{"formula": "amorphous Ge33As27Te32.8Se7.2", "xc": "r2SCAN+D3", "remark": "a learned potential made the glass", "computed gap without tail states [eV]": 1.10}
{"formula": "melt-quenched amorphous Ge31Si5Te7.7Se56.3", "xc": "HSE06", "remark": "a learned potential made the glass", "computed gap without tail states [eV]": 2.09}